First-principles data

Crystal & Symmetry & Method & Result \\
\hline
K$_{2}$PtSe$_{2}$ & No. 71 & r²SCAN+rVV10 & modulus of elasticity in shear 19 GPa; Young's modulus 49 GPa \\
Bi2PdO4 & P4/ncc & r²SCAN's bands fitted to HSE06's (with spin-orbit coupling) & HSE06+SOC band gap of the bands used 1.44 eV \\
zircon-type YAsO$_{4}$ & - & r2SCAN meta-GGA & clamped-ion permittivity ε$_{∞}$ computed with the r2SCAN functional 3.34 \\
Ti$_{2}$Re & No. 164 & r²SCAN, from the optical spectrum & free-carrier plasma energy 4.43 eV \\
Mg$_{5}$ZnO$_{6}$ & No. 12 & a fit to the RPA's screening (on r²SCAN's bands) & range-separation parameter 1.47 Å⁻¹ \\
TiV$_{2}$Mn & No. 71 & r2SCAN meta-GGA & modulus of elasticity in shear 48 GPa; Young's modulus 133 GPa \\
SmRhSn & No. 189 & r2SCAN meta-GGA & ΔH$_{f}$ -0.94 eV per atom \\
Hf$_{2}$Sn (101) & No. 62 & r²SCAN+rVV10 & E$_{vac}$ − E$_{F}$ 4.24 eV \\